Calculated properties

We ran HSE06 hybrid DFT on vanadium at the Bi position in monazite-type bismuth arsenate and found that its (3−/4−) charge transition level above the VBM is 4.37 eV and its (3−/4−) charge transition level below the CBM is 0.45 eV.
We ran r²SCAN with HSE06 band edges on Be on B's site in BaAl(BO3)F2 (P-62c) (remark: further charges may be stable) and found that its (0/−) charge transition level above the VBM is 1.63 eV and its (0/−) charge transition level below the CBM is 6.67 eV.
When a native vanadium interstitial in zircon-type lanthanum vanadate is calculated with DD-RSH-CAM, the (4+/3+) charge transition level above the VBM is 2.29 eV, the (4+/3+) charge transition level below the CBM is 3.97 eV, the (3+/2+) charge transition level above the VBM is 2.78 eV and the (3+/2+) charge transition level below the CBM is 3.47 eV.
When a (001) slab of TaIr (Pmma) (Ta-terminated, with 2 Ir beneath) is calculated with r2SCAN meta-GGA, the isotropic surface stress f (tensile positive) is 2.5 N/m.